When a (110) slab of orthorhombic VO2 (vanadium dioxide) [Cmcm, No. 63] (film thickness 9.3 Å) is calculated with DFT (PBEsol), the work function is 4.55 eV. In experiments on VO2 (P21/c), the work function is 4.81 eV.
When the (100) surface of Ti2TaNi2Al5 [P4/mbm] (8.6 Å film) is calculated with HSE06 hybrid DFT, the work function is 4.04 eV.